Computed values

crystal; space group; case; method; remark; result
lanthanum lutetium aluminum oxide (LaLuAl₂O₆); No. 155; -1.2% biaxial strain in the (0001) plane; GGA-PBE; -; "E_strained − E_unstrained 4.727 meV atom⁻¹; mean in-plane stress (negative in compression) -5.637 GPa"
Pb₇SSe₃Te₃; No. 8; +4.5% shear strain between [100] and [010]; PET-OMAD-S (machine-learned potential); doubtful: the cells may differ in a second way, such as a distortion that only some of them made, so their differences needn't come from the stated change; "E_strained − E_unstrained 0.628 meV atom⁻¹; shearing stress (τ) 0.381 GPa"
lead tin titanium oxide (Pb₂SnTiO₆); No. 25; -1.6% biaxial strain in the (001) plane; GGA-PBE; -; "E_strained − E_unstrained 4.029 meV atom⁻¹; mean in-plane stress (negative in compression) -2.742 GPa"
yttrium scandium indium nitride (YSc₂InN₄); No. 10; +4.5% shear strain between [100] and [010]; HSE06; doubtful: it includes the strain energy of another functional's geometry; E_strained − E_unstrained 11.22 meV atom⁻¹